Pt6AlSn (space group Fm-3m), gap: HSE06 by r2SCAN, with independent particles → thickness giving an optical density (OD) of 3 at a wavelength of 193 nm 62 nm, optical constant n of the film at a wavelength of 193 nm 2.07, thin-film extinction coefficient (k) at λ = 193 nm 1.70
monoclinic Pd3Ca6SrO12 (space group C2, no. 5), gap: HSE06 by r2SCAN with the gap of HSE06, with independent particles → thickness giving an optical density (OD) of 3 at a wavelength of 193 nm 88 nm, optical constant n of the film at a wavelength of 193 nm 2.25, thin-film extinction coefficient (k) at λ = 193 nm 1.18